Compound & Case & Functional & Remark & E$_{TS}$ − E(gas-phase reactant) [eV] \\
\hline
decomposition of adsorbed Rh(Me-amd)(CO)$_2$ into Rh(CH$_3$NC(CH$_3$)NCH$_2$)(CO)$_2$* plus H* on rhodium ((111) facet) preloaded with 11.4 Al per square nanometre & 1.57 nm² cell, Me-amd: N,N'-dimethylacetamidinate & r²SCAN+rVV10//rev-vdW-DF2 & the same calculation in rev-vdW-DF2 missed its lab check on clean surfaces' barriers; the layer has a lower arrangement that the search missed; the surface itself rearranges; the search may have missed a lower arrangement of the layer; the slab's lower magnetic state isn't used & -3.25 \\